Simulation summary

## Ge2PbSi (11-20) [P3m1], 6.3 Å slab
DFT-PBEsol results
work function: 4.89 eV

## S4SnTi (110) [Imma], 7.5 Å slab
DFT-PBE results
remark: doubtful: it includes the strain energy of another functional's geometry
surface energy: 0.30 J/m2

## O8PbSn3 [Cmmm], V_Sn^{0} (site 1 of 2), vs. pure elements, 24 atoms/cell
PBE+D3 results
remark: doubtful: it includes the strain energy of another functional's geometry
formation energy: 11.86 eV

## TaSnS4, Y substituting for Ta in a sheet, 1 in 6
DFT-PBEsol results
density of states within about 0.4 eV of the Fermi level: 0.275 states/eV per atom